{"formula": "Mg3BN3", "sg": "P63/m, no. 176", "xc": "r²SCAN", "minimum optical phonon frequency ω_min at the Γ point (imaginary modes negative) [1/cm]": 238.2, "orientation-averaged phonon thermal conductivity at room temperature [W/mK]": 14.52, "κL perpendicular to c at room temperature [W/mK]": 14.56, "c-axis component of the lattice thermal conductivity tensor at room temperature [W/mK]": 14.44, "average lattice thermal conductivity of the isotopically pure crystal at room temperature [W/mK]": 14.96}
{"formula": "lanthanum manganese cobalt silicide La2MnCoSi6", "sg": "Amm2, no. 38", "case": "-0.75% biaxial strain in the (001) plane", "xc": "r²SCAN", "atomic volume [Å³/atom]": 16.9}
{"formula": "ZrTaAlC", "sg": "P63mc", "xc": "HSE06", "atomic volume [Å³/atom]": 15.5}
{"formula": "tungsten titanium nitride W3TiN4", "sg": "Pm, no. 6", "xc": "HISS+SOC", "mean density of states in a window of roughly ±0.2 eV centred on EF [states/eV per atom]": 0.066}
{"formula": "thallium mercury indium chloride TlHgInCl6", "sg": "P312, no. 149", "xc": "PET-MAD-S 1.6 (machine-learned potential)", "bulk modulus B [GPa]": 17}
{"formula": "calcium hafnium oxide Ca2Hf3O8", "sg": "C2/m, no. 12", "xc": "r²SCAN", "atomic volume [Å³/atom]": 14.1}
{"formula": "Mn2OSe", "sg": "I-42d, no. 122", "xc": "GGA-PBEsol", "remark": "not the ground state; without LO-TO splitting", "ω_max(Γ) [1/cm]": 416}
{"formula": "LiBiS2", "sg": "R-3m", "case": "+0.75% biaxial strain in the (0001) plane", "xc": "r²SCAN", "perpendicular strain ε⊥ along the (0001) normal [%]": -0.529}
{"formula": "Al2BN2P", "sg": "Imm2, no. 44", "xc": "r²SCAN", "ΔHf [eV/atom]": -0.98}
{"formula": "Sc4As3S", "sg": "Cmmm, no. 65", "xc": "LDA", "calculated E_gap [eV]": 0.00}
{"formula": "SiC", "sg": "P3m1, no. 156", "case": "-3% uniaxial strain along [11-20]", "lab value": "unstrained SiC (phase not stated): refractive index 2.68 (average)", "xc": "HSE06+BSE", "refractive index n at 589 nm with electron-hole interaction": 2.697}
{"formula": "TaLaN2O", "sg": "Pmc21, no. 26", "xc": "GGA-PBEsol", "remark": "doubtful", "harmonic mean of the directional hole effective masses [m_0]": 1.477}